formula	system	method	remark	energy relative to AbA BcB stacking [meV per unit cell]	interlayer spacing d (between the facing atomic planes) [Å]
bilayer of H-WSTe (Te-W-S from the bottom) on H-WSTe (S-W-Te from the bottom) midway between AbA BcB and AbA CaC stacking	stacking notation starts at the bottom, capitals mark anions	r²SCAN+rVV10	not checked against measurements	12.33	3.829